AuPtBa (P$\bar{6}$m2)
functional: r2SCAN meta-GGA
formation energy: -0.75 eV/atom

Y7MgZr8N16 (P-1)
functional: r2SCAN meta-GGA
formation energy: -1.92 eV/atom

Ba3V4O13 (C2/c)
functional: r2SCAN meta-GGA
formation energy: -2.96 eV/atom

MgAl2Te4 (I-4)
functional: r²SCAN+rVV10
formation energy: -0.69 eV/atom

PdBi$_{24}$Te$_{23}$Se$_{24}$ (P1)
functional: r²SCAN+rVV10
formation energy: -0.27 eV/atom

CsIrP (P4/nmm)
functional: vdW-DF3-opt2
formation energy: -0.55 eV/atom

Cr$_{3}$AlMn$_{2}$S$_{8}$ (R$\bar{3}$m)
functional: r2SCAN meta-GGA
formation energy: -1.14 eV/atom

BiZr$_{5}$ (C2/m)
functional: r2SCAN meta-GGA
formation energy: -0.11 eV/atom

Ga$_{2}$ScTh$_{2}$ (P4/mbm)
functional: r2SCAN meta-GGA
formation energy: -0.55 eV/atom

Pd$_{7}$La$_{3}$Ge$_{4}$ (C2/m)
functional: r2SCAN meta-GGA
formation energy: -0.85 eV/atom

CdPtMg (P6$_{3}$/mmc)
functional: r2SCAN meta-GGA
formation energy: -0.55 eV/atom

GaRh$_{5}$Ti$_{2}$ (Pbam)
functional: r2SCAN meta-GGA
formation energy: -0.84 eV/atom

Zr$_{7}$Sr$_{2}$O$_{16}$ (R$\bar{3}$)
functional: r²SCAN0
formation energy: -3.76 eV/atom

Cu$_{19}$Ge (P4/mmm)
functional: r2SCAN meta-GGA
formation energy: 0.01 eV/atom

TaHf$_{7}$O$_{16}$ (P1)
functional: r2SCAN meta-GGA
formation energy: -3.63 eV/atom

Sn$_{4}$In$_{7}$Cd$_{4}$NiAs$_{16}$ (I$\bar{4}$)
functional: r²SCAN+rVV10
formation energy: -0.22 eV/atom

TiSiO4 (F-43m)
functional: r²SCAN+rVV10
formation energy: -3.08 eV/atom

sodium indium double tungstate (P2/c)
functional: r2SCAN meta-GGA
formation energy: -2.26 eV/atom

Co$_{4}$Zr$_{3}$Ge$_{4}$ (Immm)
functional: r2SCAN meta-GGA
formation energy: -0.59 eV/atom

Ru$_{5}$Ta (P$\bar{6}$2m)
functional: r2SCAN meta-GGA
formation energy: -0.10 eV/atom

Pd$_{2}$NiAgO$_{6}$ (C2/m)
functional: r2SCAN meta-GGA
formation energy: -0.57 eV/atom

indium(II) telluride (I4/mcm)
functional: HSEsol
formation energy: -0.35 eV/atom
lab value: formation enthalpy = -17.2 kcal/mol (298 K)

CuHf$_{2}$N (Cmcm)
functional: r2SCAN meta-GGA
formation energy: -1.05 eV/atom

NbHfC$_{2}$ (R$\bar{3}$m)
functional: DFT (PBEsol)
formation energy: -0.83 eV/atom

Zr$_{7}$HfO$_{16}$ (P1)
functional: r2SCAN meta-GGA
formation energy: -3.73 eV/atom

Ir$_{2}$CsO$_{6}$ (Fd$\bar{3}$m)
functional: r2SCAN meta-GGA
formation energy: -1.04 eV/atom

orthorhombic neodymium gallium oxide
functional: HSE06 hybrid DFT
formation energy: -2.76 eV/atom

InBi$_{3}$O$_{6}$ (R$\bar{3}$), no spin
functional: r²SCANh
formation energy: -1.33 eV/atom

Sr2LaBiO6 (P21/c)
functional: HSE06 hybrid DFT
formation energy: -2.40 eV/atom

ErFeRu (Imma)
functional: r2SCAN meta-GGA
formation energy: -0.29 eV/atom

SnMnF$_{4}$ (P$\bar{1}$)
functional: r²SCAN+U
formation energy: -2.67 eV/atom

MgZr4N5 (I4/m)
functional: DFT (PBEsol)
formation energy: -1.78 eV/atom